According to r2SCAN+rVV10, the (210) facet of BaGaAlSe₄ (#125) (BaSe (out of BaGaAlSe₂) termination above Se, GaAlSe (out of BaGaAlSe₂) and Se, from the bulk band edges) has a conduction band minimum below the vacuum level of 2.46 eV. At the r2SCAN level, the (100) facet of Ga₂GeO₄ (#40) (GeO termination above O, from the bulk band edges) shows a conduction band minimum below the vacuum level of 3.03 eV. At the r2SCAN+rVV10 level, the (110) facet of HgCd₂Te₂Se (#36) (HgCdTeSe termination above Cd, from the bulk band edges) shows a conduction band minimum below the vacuum level of 4.87 eV. At the HSE06 level, the (112̄0) facet of Te₂Se (#160) (Te₂Se termination above Te₂Se, from the bulk band edges) shows a conduction band minimum below the vacuum level of 4.48 eV. According to HSE06, the (011̄2) facet of SrZr(BO₃)₂ (#148) (O termination above B, O, O and SrZr, from the bulk band edges) has a conduction band minimum below the vacuum level of 2.04 eV. According to r2SCAN, the (001) facet of barium azide (Ba(N₃)₂) (#11) (N termination above N, N and Ba, from the bulk band edges) has a conduction band minimum below the vacuum level of 1.92 eV. According to HSE06, the (101) facet of Bi₂SeS₂ (#71) (Bi termination above S, from the bulk band edges) has a conduction band minimum below the vacuum level of 3.79 eV. At the HSE06 level, the (311) facet of VIrGe (#216) (half a plane of Ir termination above V, from the bulk band edges) shows a conduction band minimum below the vacuum level of 3.21 eV. According to HSE06, the (110) facet of AgCd₂InSe₄ (#121) (Cd₂Se₂ termination above AgInSe₂, from the bulk band edges) has a conduction band minimum below the vacuum level of 4.97 eV. At the r2SCAN level, the (101̄1) facet of BaSr₂V₂O₈ (#166) (half a plane of Ba termination above Sr, from the bulk band edges) shows a conduction band minimum below the vacuum level of 0.84 eV. According to r2SCAN, the (001) facet of orthorhombic PZO (2 O termination above 2 Zr, from the bulk band edges) has a conduction band minimum below the vacuum level of 2.02 eV. According to r2SCAN, the (110) surface of CeRu4P12 (Im-3) (ending in P over 2 P, from the bulk band edges) has a conduction band minimum below the vacuum level of 4.48 eV. According to HSE06, the (111̄) facet of AgInTeS (#9) (Ag termination above S, from the bulk band edges) has a conduction band minimum below the vacuum level of 4.82 eV. According to r2SCAN+rVV10, the (010) facet of SrLaCuSe₃ (#63) (half a plane of Sr termination above 2 Se, from the bulk band edges) has a conduction band minimum below the vacuum level of 1.96 eV. At the HSE06 level, the (100) facet of double perovskite Ba₂MgTeO₆ (half a plane of Ba termination above O, from the bulk band edges) shows a conduction band minimum below the vacuum level of 1.01 eV. According to HSE06, the (101̄1) facet of Ba₃FeN₃ (#176) (Ba termination above Ba and N, from the bulk band edges) has a conduction band minimum below the vacuum level of 1.59 eV.